Calculated properties

Calculations on the etch step H(g) → H (on its neighbour Si), with none of the surface's bonds parted (the first reaction of H• near the Si-Si back bond of (*Si)3SiCl) on Si(111):Cl with one Cl per top Si (1.15 nm² cell) with r2SCAN+rVV10 (remark: the saddle may be that of another motion) yield a Si-H distance at the transition state (a bond that the reaction forms) of 3.09 Å and a lower bound on the transition state's imaginary frequency of 308 cm-1.